Simulation summary

Q: What does a hydrogen-like model (on r²SCAN's band mass) give for F on O's site in NaNbO3 [P212121] (remark: a hydrogen-like estimate)?
A: The dopant donor ionization energy E_C − E_D is 0.00 eV and the depth of the deepest CTL from the closest band edge is 0.00 eV.

Q: What does a hydrogen-like model (on r²SCAN's band mass) give for Ag-site Cd in NaAgF₂ [R-3m] (remark: a hydrogen-like estimate)?
A: The dopant donor ionization energy E_C − E_D is 0.12 eV and the depth of the deepest CTL from the closest band edge is 0.12 eV.

Task: estimate the r²SCAN, against HSE06's band edges result for O-site F in K₂SnO₂ [P-1].
Answer: dopant donor ionization energy E_C − E_D 1.06 eV and depth of the deepest CTL from the closest band edge 1.06 eV

Task: estimate the a hydrogen-like model (on r²SCAN+rVV10's band mass) result for S-site Cl in Ag₄TiSnS₆ [P3] (remark: a hydrogen-like estimate).
Answer: dopant donor ionization energy E_C − E_D 0.01 eV and depth of the deepest CTL from the closest band edge 0.01 eV

Task: estimate the a hydrogen-like model (on r²SCAN's band mass) result for O-site F in LaTiO₂N [P2₁2₁2₁] (remark: a hydrogen-like estimate).
Answer: dopant donor ionization energy E_C − E_D 0.00 eV and depth of the deepest CTL from the closest band edge 0.00 eV

Task: estimate the a hydrogen-like model (on r²SCAN's band mass) result for Se-site Br in Cd₄Se₃S [P-43m] (remark: a hydrogen-like estimate).
Answer: dopant donor ionization energy E_C − E_D 0.02 eV and depth of the deepest CTL from the closest band edge 0.02 eV

Q: What does a hydrogen-like model (on r²SCAN+rVV10's band mass) give for N-site O in Zn₂In₃Sn₂N₇ [P3] (remark: a hydrogen-like estimate)?
A: The dopant donor ionization energy E_C − E_D is 0.01 eV and the depth of the deepest CTL from the closest band edge is 0.01 eV.

Task: estimate the r²SCAN, against HSE06's band edges result for Cd-site In in LiCu₄Cd₁₀Ga₅S₂₀ [I-4].
Answer: dopant donor ionization energy E_C − E_D 0.12 eV and depth of the deepest CTL from the closest band edge 0.12 eV

Task: estimate the a hydrogen-like model (on r²SCAN's band mass) result for In on Cd's site in LiCu3Cd6Ga4S14 [C2] (remark: a hydrogen-like estimate).
Answer: dopant donor ionization energy E_C − E_D 0.03 eV and depth of the deepest CTL from the closest band edge 0.03 eV

Q: What does r²SCAN, against HSE06's band edges give for Al-site Si in CdInAlGeP₄ [Pc]?
A: The dopant donor ionization energy E_C − E_D is 0.17 eV and the depth of the deepest CTL from the closest band edge is 0.17 eV.